We ran r2SCAN ΔSCF on an In atom (with a share of the trapped electrons; neighbours O at 2.12, 2.13 and 2.13 Å; nearest metal Zn at 2.58 Å; 3.79 Å from the defect) at an O vacancy holding one H (charge -1; as H on metal; the missing O was bonded to 1 Ga and 2 Zn; nearest metals Zn at 1.8 Å, Zn at 2.5 Å, Ga at 2.7 Å, Zn at 3.4 Å and Ga at 3.8 Å) in amorphous InGaZnO4 of low density (5.53 g/cm³) (remark: not checked against measurements; a learned potential made the glass; metals trap two of the electrons, and in HSE06 such forms are almost never as stable as charge +1; without the cell's charged background, about 0.2 eV higher per unit of positive charge) and found that its In 3d core-level shift (CLS) from the mean In binding energy in the pristine film is -0.51 eV.